Simulation summary

## ordered HfS0.5Se1.5 [P-3m1], ordered P-3m1 structure with 25% unlike-atom pairs
PET-OMat-S+D3(BJ) (machine-learned potential) results
shear modulus (VRH average): 27.43 GPa
modulus of elasticity (Hill average): 66.65 GPa
energy relative to the ordered P3m1 structure: 0.102 meV per atom

## MoS9W2 [Cmmm]
PET-OMAD-S (machine-learned potential) results
bulk modulus K: 74 GPa